Computed values

Q: What does DFT (r2SCAN) give for Cu2FeS4Sn in Fmm2, #42 (+3.38% shear, axes [010] and [100])?
A: The magnetic moment is 0.00 μB per atom.

Q: What does DFT-PBE give for NbNiSi2 in I-4m2, #119 (in the NbNiAl2 lattice)?
A: The magnetic moment is 0.00 μB per atom.

Q: What does DFT (r2SCAN) give for O9Ru2Sr3V in P63/mmc, #194?
A: The magnetic moment is 0.00 μB per atom.

Task: estimate the DFT (r2SCAN) result for MgNi6O8 in P-1, #2.
Answer: magnetic moment 0.13 μB per atom